First-principles data

Ge₅Si₆Sn₃ (P1, No. 1), gallium on the tin site (GaSn) (next to 1 Ge, 1 Si and 2 Sn), sublattice concentration 1/6
functional: PBEsol
density of states within about 0.4 eV of the Fermi energy: 0.099 states/eV per atom

Al₉Ni₂ (P2₁/c, No. 14), neutral nickel vacancy (VNi), 44-atom host supercell
functional: PBEsol
density of states within about 0.4 eV of the Fermi energy: 0.340 states/eV per atom

BW₂ (I4/mcm, No. 140)
functional: LDA
density of states within about 0.4 eV of the Fermi energy: 0.551 states/eV per atom

Pt5Se8Te2 (P3m1), neutral Pt vacancy (site 1 of 5), 45-atom cell
functional: r²SCAN+D3(BJ)
density of states within about 0.4 eV of the Fermi energy: 0.299 states/eV per atom

Al₉BaFe₂ (P6/mmm, No. 191), platinum on the iron site (PtFe), sublattice concentration 1/4
functional: HISS
density of states within about 0.4 eV of the Fermi energy: 0.301 states/eV per atom

Nb2C (Pbcn), Cr substituting for Nb, 1 in 16
functional: r2SCAN
density of states within about 0.4 eV of the Fermi energy: 0.457 states/eV per atom

CuO₄Sn₃, arsenic on the oxygen site (AsO) (next to 1 Cu) in a sheet, 25% As doping
functional: LDA
density of states within about 0.4 eV of the Fermi energy: 0.275 states/eV per atom

GaNi₂O₄ (I4₁/amd, No. 141)
functional: AM05
density of states within about 0.4 eV of the Fermi energy: 0.537 states/eV per atom
near-EF spin polarization: 66.15 %
maximum spin magnetic moment on a single atom: 1.146 Bohr magnetons

Sc4AsP2Se (P4/mmm)
functional: HSE06
density of states within about 0.4 eV of the Fermi energy: 0.183 states/eV per atom
isotropic shear modulus μ (Hill approximation): 69.17 GPa
polycrystalline Young's modulus (Hill): 168.7 GPa
Γ-point frequency of the computational cell's topmost phonon branch: 301.8 cm-1
excess enthalpy over a mechanical mixture of Pm3̄m Sc₄As₃Se and Pm3̄m Sc₄P₃Se: 6.419 meV atom⁻¹
Poisson's ratio (Voigt–Reuss–Hill average): 0.219

Sc6O5 (C2/m), neutral O vacancy (site 3 of 3), 33-atom cell
functional: PBEsol
density of states within about 0.4 eV of the Fermi energy: 0.470 states/eV per atom

AlAuCu₂S₄ (I4̄2m, No. 121), neutral aluminum vacancy (VAl), 32-atom host supercell
functional: PBEsol
density of states within about 0.4 eV of the Fermi energy: 0.657 states/eV per atom

Hf5Te4 (I4/m), La substituting for Hf (13-fold site), 10% La
functional: AM05
density of states within about 0.4 eV of the Fermi energy: 0.686 states/eV per atom

AgIn₃S₈Sn₂ (R3m, No. 160)
functional: HSE06
remark: doubtful: the average over energy may be far from the value at the Fermi level itself, and can even change the other way
density of states within about 0.4 eV of the Fermi energy: 0.042 states/eV per atom

CaSi₂SrZn₂ (P3̄m1, No. 164), neutral calcium-on-zinc antisite defect (CaZn), 24-atom host supercell
functional: OFR2
density of states within about 0.4 eV of the Fermi energy: 0.307 states/eV per atom

AsSbSc₂ (C2/m, No. 12)
functional: HSEsol+SOC
density of states within about 0.4 eV of the Fermi energy: 0.133 states/eV per atom

GaGe₄Ni₂Sc₄ (C2/m, No. 12)
functional: HSE06
density of states within about 0.4 eV of the Fermi energy: 0.296 states/eV per atom